Calculated properties

Task: estimate the PBEsol result for an Ag_{Cd} center in ordered Cd0.5Zn0.5O in #156 (sublattice concentration 1/9).
Answer: lattice constant a 3.357 Å, lattice constant c 5.675 Å, mean distance from the doped site to its 4 nearest neighbours 2.189 Å and change in volume per atom -0.659 %

Task: estimate the PBEsol result for a Zn_{Si} center in fluorite-type CoSi2 (sublattice concentration 1/16).
Answer: lattice constant a 5.344 Å, mean distance from the doped site to its 4 nearest neighbours 2.377 Å and change in volume per atom 0.976 %

Task: estimate the PBE result for a Te_{Cl} center (next to 4 Br, 2 Cl, 4 Cs and 4 Rb) in Cs2Rb2Cl3Br in #25 (8.33% Te-doped, +0.8% (100) epitaxial strain ({110} in tetragonal indexing)).
Answer: lattice constant a 5.916 Å, lattice constant b 5.921 Å, lattice constant c 8.395 Å, mean distance from the doped site to its 14 nearest neighbours 3.976 Å and change in volume per atom 1.406 %

Task: estimate the r2SCAN result for a Pt_{Cu} center in C16 Al2Cu (with 25% platinum).
Answer: lattice constant a 6.039 Å, lattice constant c 4.871 Å, mean distance from the doped site to its 10 nearest neighbours 2.573 Å and change in volume per atom 2.983 %